{"compound": "monoclinic Y3Co2Sn4", "space_group": "C2/m", "method": "r²SCAN", "V/N [Å3/atom]": 22.8}
{"compound": "monoclinic Ba8PtGa2", "space_group": "C2/m", "method": "r2SCAN+rVV10", "absolute local spin moment on Ga including SOC [μ_B]": 0.18, "total spin magnetic moment with spin-orbit coupling [μB per formula unit]": 0.55}
{"compound": "ScZr3Ti2", "space_group": "P-62m", "method": "r²SCAN", "CIELAB lightness L*": 81, "CIE 1976 a* coordinate": 0.00, "CIELAB yellow-blue coordinate b*": -2, "CIELAB chroma": 2}
{"compound": "monoclinic Fe2Cl3F", "space_group": "C2/m", "method": "r2SCAN+U+rVV10 shifted to the HSE06 gap", "index of refraction at 589 nm approximately perpendicular to the bc-plane": 1.75, "refractive index for 589 nm light polarised parallel to the b-axis": 1.79, "refractive index at 589 nm at 10° to the c axis": 1.81}